Calculated properties

Formula & Symmetry & Case & Method & Remark & Result \\
\hline
Ir(111), with a quarter layer of O in fcc hollows (2×2) & - & Cl atom (bonded to Mo, and to Ir of the surface; one of 2 alike) of intact adsorbed MoO2Cl2, coverage 0.98 per nm² & RPBE ΔSCF on r²SCAN+rVV10 geometries & its lab check passed, but had no case like this; a bond of the surface opens & E$_{B}$(Cl 2p3/2) (E$_{F}$ = 0, calibrated to one experimental line) 198.38 eV \\
amorphous indium gallium zinc oxide with an atomic ratio of In:Ga:Zn = 1:3:2 & - & O atom (bonded to 2 Ga and 1 Zn; 3.71 Å from the defect) at interstitial H (charge -1; as a hydroxyl; nearest metals Ga at 2.4 Å, Zn at 2.6 Å, In at 3.0 Å, Ga at 3.1 Å and Zn at 3.3 Å) & HSE06 on r²SCAN geometries & such values missed their lab check; a learned potential made the glass; metals trap two of the electrons, and in HSE06 such forms are almost never as stable as charge +1; includes a lasting rearrangement of the glass & ¹⁷O quadrupole coupling constant (C_Q) 4.70 MHz \\
amorphous indium gallium zinc oxide with an atomic ratio of In:Ga:Zn = 5:1:6 & - & In atom (bonded to 6 O; 2.70 Å from the defect) at interstitial H (charge -1; as a hydroxyl; nearest metals In at 2.6 Å, In at 2.7 Å, In at 2.7 Å, Zn at 2.8 Å and Ga at 2.9 Å) & DFT (r2SCAN) & not checked against measurements; a learned potential made the glass; metals trap two of the electrons, and in HSE06 such forms are almost never as stable as charge +1; includes a lasting rearrangement of the glass; without the cell's charged background, about 0.2 eV higher per unit of positive charge; with the core hole its sign may differ & initial-state chemical shift of the In 1s binding energy from its mean in the defect-free film -0.34 eV; In 1s binding energy shift without final-state effects, relative to the same atom in the absence of the defect 0.28 eV \\
reaction SiHClBr$_{2}$(g) + e⁻ → SiHBr$_{2}$⁻(g) + Cl(g) & - & - & ωB97M-V//ωB97X-D3(BJ) & not checked against measurements & reaction threshold energy from thermochemistry at 0 K 2.03 eV \\
amorphous In-Ga-Zn oxide (In:Ga:Zn = 1:1:2) & - & O atom (bonded to 2 Ga and 1 Zn; 2.76 Å from the defect) at interstitial H (charge -1; as H on metal; nearest metals Zn at 1.7 Å, Zn at 1.7 Å, Ga at 2.5 Å, Zn at 3.0 Å and Ga at 3.2 Å) & DFT (r2SCAN) & such values missed their lab check; a learned potential made the glass; usually not the lowest form at this charge & ¹⁷O quadrupole coupling constant (C_Q) 5.01 MHz; asymmetry parameter η of the electric field gradient tensor 0.77 \\
a-SiO$_{2}$ (4.1 OH/nm²) & - & reaction [C2H3O2]* + Mo(C6H6)2 → [C2H3O2]Mo(C6H6)* + C6H6 at a full inhibitor layer of acetic acid (bound by AcOH + OH* → C2H3O2* + H2O; 3.4 per nm²), less one molecule per cell,, supercell area 1.45 nm², p$_{gas}$ = 10 Pa & transition-state theory on r²SCAN+rVV10 & not checked against measurements; a structure isn't fully relaxed; from a constrained structure, not a true saddle; one patch of a glass that a learned potential made; the slab has a lower form; with estimated vibrations & log10 of the reaction probability at 250 °C -16.4 \\
a-Si$_{3}$N$_{4}$ with 4.3 NH$_{2}$/nm² and 4.3 NH/nm² & - & full inhibitor layer of ethanol (bound by EtOH → C2H5O* + H*, opening a bond of the surface), lateral cell area 1.16 nm², 1.7 molecules per square nanometre & r²SCAN+rVV10 & one more molecule would fit; one patch of a glass that a learned potential made; sensitive to the site; the slab has a lower form; this layer may not form & average O-Si bond length to the surface 1.65 Å; average total Bader charge of the largest chemisorbed fragment of a molecule -0.85 e; dipole moment change per cell with respect to the uninhibited surface (positive end outward = positive) 0.08 e Å \\
HfZrO$_{4}$ (hafnium zirconate) & Pc, No. 7 & V$_\text{Zr}$, polar orthorhombic phase, Hf and Zr in alternate (001) planes, charge -1, spin 1/2, about C1 symmetry, nucleus: Hf with 7 O at 2.06 to 2.38 Å, 3.23 Å from the atom with the most spin & DD-PBE0 on HSE06 geometries & the state is in doubt; the isotropic part lacks core polarization & ¹⁷⁷Hf isotropic hyperfine parameter a$_{iso}$ -5.23 MHz; ¹⁷⁷Hf anisotropic hyperfine parameter b (A∥ = a + 2b) -0.12 MHz \\
one W atom replacing one Al atom 5.3 Å under the Al-terminated (110) face of Al$_{3}$Ta & - & - & rev-vdW-DF2 & - & W z-coordinate relative to the top atoms of the clean slab (positive towards vacuum) -5.31 Å; off-centre displacement of the tungsten atom 0.03 Å; distance between W and the closest Al atom 2.73 Å; distance between W and the closest Ta atom 2.81 Å; net Bader charge of W -1.78 e; greatest distance moved by a host atom 0.08 Å \\
short-circuited metal-ferroelectric-metal stack of orthorhombic Pca2_1 ZrO$_{2}$(001) with SrO-terminated SrVO$_{3}$(001) on both sides & - & 8 cation planes thick, cubic perovskite SrVO3 strained to fit the film, abrupt single-domain model, polarization counted from cubic fluorite & r²SCAN+rVV10 & not checked against measurements; the electrode is strained by up to 6.3%; sensitive to spin & electric displacement field at the center of the film 62.1 μC/cm² \\
a-Ga$_{2}$O$_{3}$ & - & O atom (of a hydroxyl; neighbours Ga at 1.85 Å (which has 4 O), Ga at 1.94 Å (5 O); H at 1.008 Å; 1.01 Å from the defect) at interstitial H (charge +1; as a hydroxyl; nearest metals Ga at 2.2 Å, Ga at 2.3 Å, Ga at 2.6 Å, Ga at 2.9 Å and Ga at 2.9 Å) & LAK with a full core hole on r²SCAN geometries & such values missed their lab check; a learned potential made the glass; includes a lasting rearrangement of the glass & oxygen K-edge absorption threshold shift ΔE relative to the same atom in the absence of the defect 1.67 eV; E$_{centroid}$(with defect) − E$_{centroid}$(without defect) for the same atom's O K-edge absorption 1.13 eV \\
amorphous MoO3 with 4.1 OH per nm² (a model of molybdenum's native oxide) & - & reaction [C4H9O3P]H* + HfCl4 → [C4H9O3P]HfCl3* + HCl at a full inhibitor layer of butylphosphonic acid (bound by BuPO3H2 + OH* → PC4H10O3* + H2O; 3.4 per nm²), less one molecule per cell,, 1.46 nm² cell & rev-vdW-DF2//r²SCAN+rVV10 & not checked against measurements; a structure isn't fully relaxed; from a constrained structure, not a true saddle; one patch of a glass that a learned potential made; the reference layer relaxed to a lower form & TS energy relative to separated reactants -0.59 eV; activation barrier from the adsorbed state 0.39 eV \\
organosilica glass (SiCOH) with Si:CH3 = 3:1 (model composition Si$_{30}$C$_{10}$O$_{55}$H$_{30}$) & - & reaction Si-O + HF → Si-F + H-O of one molecule with one Si-O bond, one bond chosen for a low TS, 1.64 Å long, coordination 3 O + 1 C at the attacked Si and 2 Si at the leaving O, angle at that O 124° & r²SCAN+rVV10 & this method missed its lab check on reaction energies; the glass is a bond-switching model & Δ$_{r}$G at 25 °C and gas partial pressures of 1 bar each -0.09 eV; Δ$_{r}$G at 400 °C and gas partial pressures of 1 bar each 0.44 eV; Δ$_{r}$G at 900 °C and gas partial pressures of 1 bar each 1.11 eV \\
6-atom Al cluster adsorbed on Si(111) whose top Si atoms each carry one CH$_{3}$ & - & lowest-energy flat-lying configuration & r²SCAN+rVV10 & - & min. d(Al–Al), intracluster 2.49 Å; closest contact with a surface H atom 3.10 Å; net spin magnetization of the cluster by Hirshfeld partitioning 0.0 μ_B; E$_{adh}$ (vs. isolated cluster at its as-adsorbed geometry, positive if bound) 0.68 eV \\
Ru (elemental ruthenium) & P6$_{3}$/mmc, No. 194 & substrate-free layer, 0.23 nm thick, parallel to the (10$\bar{1}$0) plane, 2-atomic-layer slab, Ru-terminated on both sides with an unrelaxed first interlayer spacing of 0.78 Å & DFT (r2SCAN) & the relaxation wasn't fully converged; magnetic here, unlike the bulk, perhaps spuriously & highest atom-resolved magnetic moment 1.20 μ_B; sum of local magnetic moments per 2-atom cell 2.40 μ_B \\
LiLaSn$_{2}$ intermetallic & Cmcm, No. 63 & DFT-r2SCAN optimised structure, c$_{0}$ < a$_{0}$ < b$_{0}$ & r²SCAN with spin–orbit coupling & - & areal ballistic conductance for transport normal to the (111) plane 0.249 ×10¹⁵ S/m² \\
anatase TiO2 with 1 S for O in 8 formula units & - & stress-free & HSE06 on r²SCAN+rVV10 geometries & the same calculation in r2SCAN+rVV10 missed its lab check; these methods wrongly put other TiO2 phases below rutile & energy relative to rutile -67.7 meV per formula unit \\
interstitial C inside the layer in free-standing monolayer 2H-MoSe2 & - & - & dielectric-dependent range-separated hybrid r²SCAN & such values missed their lab check & trap level E$_{t}$ − E$_{v}$ (2+/+) -0.09 eV; trap depth E$_{c}$ − E$_{t}$ (2+/+) 2.52 eV; vacuum-referenced (+2/+1) charge transition level -6.07 eV \\
two-atom system of uncharged Rb and Ag in free space & - & lowest-energy spin-unrestricted solution found & scalar-relativistic r²SCAN & - & ⟨S²⟩ at 0.3 Å 2.00; ⟨S²⟩ at 0.35 Å 0.28; ⟨S²⟩ at 0.4 Å 2.00; ⟨S²⟩ at 0.45 Å 6.00; ⟨S²⟩ at 0.5 Å 2.02; ⟨S²⟩ at 0.6 Å 2.01 \\
the aqueous reaction H2O2 + In(OH)2(OInF(OH)(H2O))(H2O) → InF(OH)(OOH)(H2O) + In(OH)3(H2O) & - & undissociated molecules at 1 mol/L in pure water, no explicit solvent & DLPNO-CCSD(T)/CBS//B3LYP-D4 plus ωB97M-V/SMD solvation & checked against only a few measurements & ΔG of reaction (25 °C) 48.8 kJ mol⁻¹ \\
reaction CHClI(g) + e⁻ → CClI⁻(g) + H(g) & - & - & B2GP-PLYP-D3(BJ)//ωB97X-D3(BJ) & not checked against measurements & reaction threshold energy from thermochemistry at 0 K 1.82 eV \\
wurtzite zinc monoxide & - & Li$_\text{Zn}$–V$_\text{Zn}$ complex, global-minimum configuration found for each charge state & hybrid DFT (HSE06) & the pair may not be bound; not checked against measurements & hydrostatic strain-induced shift in formation energy for charge state q = -3 at ΔV/V = -1.5%, with E$_{F}$ at the valence band maximum 3 meV; hydrostatic strain-induced shift in formation energy for charge state q = -3 at ΔV/V = +1.5%, with E$_{F}$ at the valence band maximum -32 meV; E$_{form}$(ε$_{biax}$ = -2%) − E$_{form}$(ε$_{biax}$ = 0), (001) plane, q = -3, E$_{F}$ = E$_{V}$ -29 meV; E$_{form}$(ε$_{biax}$ = +2%) − E$_{form}$(ε$_{biax}$ = 0), (001) plane, q = -3, E$_{F}$ = E$_{V}$ -98 meV; ΔE$_{form}$ (-1% strain, uniaxial stress ∥ [100], q = -3, E$_{F}$ at VBM, most stable orientation) -51 meV; ΔE$_{form}$ (+1% strain, uniaxial stress ∥ [100], q = -3, E$_{F}$ at VBM, most stable orientation) -59 meV \\
4H-carborundum & P6$_{3}$mc, No. 186 & Si$_\text{i}$, 4H polytype, charge +3, spin 1/2, about C3v symmetry, nucleus: Si with 3 C at 1.83 Å and 6 Si at 2.36 to 2.37 Å, part of the defect and with the most spin & hybrid DFT (HSE06) & this charge is never the stable one & atomic spin population (Voronoi partitioning) 0.344 electrons; site-projected net spin of s character (PAW sphere) 0.114 electrons; integrated p spin density inside the atomic PAW sphere 0.120 electrons; d contribution to the site's PAW-sphere spin magnetisation 0.009 electrons \\
two-atom system of uncharged K and Sc in free space & - & lowest electronic state found, positive when Sc carries the partial positive charge & scalar-relativistic r²SCAN & - & dipole moment at a separation of 1.8 Å -2.61 D; dipole moment at a separation of 2 Å -3.45 D; dipole moment at a separation of 2.2 Å -4.28 D; dipole moment at a separation of 2.4 Å -4.84 D; dipole moment at a separation of 2.6 Å -5.24 D; dipole moment at a separation of 2.8 Å -5.56 D \\